Calculated properties

Compound, Symmetry, Case, Method, Remark, ΔEf [eV]
Ba5In2Sn, Fmmm, "neutral In-on-Sn antisite, 32-atom cell, from the pure elements", DFT (r2SCAN), -, 0.90
Zr3RuRh2, P4/mmm, "neutral Rh-on-Ru antisite, 24-atom cell, from the pure elements", DFT (r2SCAN), -, -0.11
Al3PAsSb, C222, "neutral Sb vacancy (site 2 of 2), 72-atom cell, from the pure elements", hybrid DFT (HSE06), doubtful: it includes the strain energy of another functional's geometry, 2.70
CuPdSn, I4/mmm, "neutral Cu-on-Sn antisite defect, 30-atom supercell, elemental reference states", DFT (r2SCAN), -, 1.19
Sc6GeAs2Te3, P-1, "neutral Ge-on-Sc antisite (next to 2 As, 1 Ge and 3 Te), 36-atom cell, from the pure elements", r²SCAN+SOC, doubtful: it includes the strain energy of another functional's geometry, 3.06
BGaP2, P3m1, "neutral B-on-Ga antisite defect (site 1 of 2), 32-atom supercell, elemental reference states", TM, doubtful: it includes the strain energy of another functional's geometry, 0.08
MgSn2Y, P4/mmm, "neutral Sn-on-Y antisite defect, 32-atom supercell, elemental reference states", hybrid DFT (HSE06), doubtful: it includes the strain energy of another functional's geometry, 2.70
CdO8Sn2Zn3, R-3m, "neutral Cd-on-Sn antisite defect, 28-atom supercell, elemental reference states", DFT (PBEsol), -, 4.01
AuI4K5, I4/mmm, "neutral K vacancy (next to 4 Au and 2 I), 30-atom supercell, elemental reference states", DFT (r2SCAN), -, 4.04
O8SiTi2Zr, Cmmm, "neutral Si-on-Zr antisite defect, 48-atom supercell, elemental reference states", MACE-MPA-0+D3(BJ) (machine-learned potential), -, 2.26
HfS8SnTi2, P2/m, "neutral interstitial Hf, 24-atom supercell, elemental reference states", MACE-MPA-0+D3(BJ) (machine-learned potential), -, -3.21
Al2As5Ga6P3, Pm, "neutral As vacancy (site 2 of 5), 32-atom supercell, elemental reference states", DFT (PBEsol), -, 3.40
Al3NiPt2, R3m, "neutral interstitial Al, 24-atom supercell, elemental reference states", hybrid DFT (HSE06), doubtful: it includes the strain energy of another functional's geometry, -3.09
Cs2MgCdP2, P-4m2, "neutral F interstitial, 24-atom cell, from the pure elements", hybrid DFT (HSE06), doubtful: it includes the strain energy of another functional's geometry, -3.14
AlCu7, Fm-3m, "neutral Al-on-Cu antisite defect (next to 2 Al and 10 Cu), copper-rich, 32 atoms/cell", PET-OMat-S (machine-learned potential), -, 0.36
Pt2S8SnZr, P-3m1, "neutral Sn-on-S antisite defect (site 2 of 4), 36-atom supercell, elemental reference states", rev-vdW-DF2, -, 1.46
AsGaIn2P2, Pm, "neutral In vacancy (site 1 of 4), 24-atom supercell, elemental reference states", MACE-MPA-0 (machine-learned potential), -, 2.87
Na2NiO4Pb, P2/m, "neutral interstitial H atom, 32-atom supercell, elemental reference states", DFT (LDA), doubtful: it includes the strain energy of another functional's geometry, -0.20
C3V4, Cmmm, "neutral C vacancy (site 2 of 2), vanadium-rich, 28 atoms/cell", PET-OMAD-S (machine-learned potential), -, -0.54
AgIn2Ni3, P-6m2, "neutral Ag-on-Ni antisite defect, 36-atom supercell, elemental reference states", PET-OMat-S (machine-learned potential), -, 0.63
CSi4, Imm2, "neutral Si vacancy (site 3 of 5), carbon-rich, 30 atoms/cell", DFT (PBEsol), -, 1.24
Al3GaN3P, Amm2, "neutral P vacancy, 64-atom supercell, elemental reference states", DFT (PBEsol), -, 0.00
Zr2Al2Si2C5, R-3m, "neutral Si-on-Zr antisite, 33-atom cell, from the pure elements", DFT (PBEsol), -, 3.69
TiNiAl2, P4/mmm, "neutral Ti-on-Ni antisite, 32-atom cell, from the pure elements", DFT (PBEsol), -, 2.07
Ca2Pt3ZnSi4, P-4m2, "neutral Si interstitial, 40-atom cell, from the pure elements", hybrid DFT (HSE06), doubtful: it includes the strain energy of another functional's geometry, 2.47
Ca2LuO6Sb, R-3, "neutral Ca vacancy, 40-atom supercell, elemental reference states", AM05, doubtful: it includes the strain energy of another functional's geometry, 8.83
Al3CoMg2, P6_3/mmc, "neutral Al vacancy, 36-atom supercell, elemental reference states", DFT (r2SCAN), -, 1.27
CoNiCu2, P3m1, "neutral Ni vacancy, 36-atom cell, from the pure elements", PET-OMat-S (machine-learned potential), -, 1.57
N4YZr3, Cmmm, "neutral Zr vacancy (site 1 of 2), 32-atom supercell, elemental reference states", hybrid DFT (HSE06), doubtful: it includes the strain energy of another functional's geometry, 4.21
monazite-type CaSO4, P21/c, "neutral O vacancy (site 1 of 4), 24-atom cell, from the pure elements", hybrid DFT (HSE06), -, 3.18
SSb4SeTe4, R3m, "neutral S-on-Se antisite defect, 40-atom supercell, elemental reference states", r²SCAN+D4, doubtful: it includes the strain energy of another functional's geometry, 0.03
Nb2Co12P7, P-6, "neutral P vacancy (next to 7 Co and 2 Nb), 42-atom cell, from the pure elements", N12, doubtful: it includes the strain energy of another functional's geometry, 4.45